Computed values

| formula | symmetry | case | theory | remark | result |
|---|---|---|---|---|---|
| InAlPAs | Pmm2 | - | DFT (PBE) | - | a 4.107 Å; unit-cell edge length b 4.137 Å; lattice parameter c 5.846 Å; volumetric mass density 4.140 g/cm3; mean NN distance 2.476 Å; smallest first-neighbour distance of indium 2.577 Å |
| Ga2TeSe | - | two-dimensional structure, uniaxial strain of +1% parallel to the shortest primitive vector | HSE06@PBE | doubtful | valence band maximum below the vacuum level 5.96 eV |
| Cu2AgSn | Fm-3m | +4.5% [110]/[001] shear strain | r2SCAN meta-GGA | - | mean NN distance 2.669 Å; smallest first-neighbour distance of copper 2.667 Å; d_max from Cu to its first coordination shell 2.796 Å |
| Al2NP | P-3m1 | - | rVV10 | without LO-TO splitting | top zone-centre optical mode 470 cm-1 |
| Nb2CN | P3m1 | -3% uniaxial strain along [1-100] | DFT (PBE) | doubtful | average Fermi velocity 3.342 10⁵ m/s |
| ZrHfO4 | Cmmm | - | HSE06@PBE | - | calculated energy gap 5.54 eV |
| Ge3SSeTe | Imm2 | - | DFT (PBE) | - | volumetric mass density 5.227 g/cm3; mean NN distance 2.657 Å; a 3.972 Å; unit-cell edge length b 5.761 Å; lattice parameter c 12.68 Å; mean Ge-site bond distance (CN = 6) 2.909 Å |
| IrPtSi2 | Pmn2_1 | under uniaxial strain of +0.5% in the [100] direction | r2SCAN meta-GGA | - | V/N 14.6 A^3/atom |